{"formula": "Pd3Al", "sg": "I4/mcm", "xc": "optB88-vdW", "electronic density of states near the Fermi level (within about 0.4 eV) [states/eV per atom]": 0.566}